Simulation summary

revPBE gives Zn₃MgO₄ (space group #221) a ΔE_mix vs. Fm3̄m MgO and Fm3̄m ZnO of -4.478 meV per atom.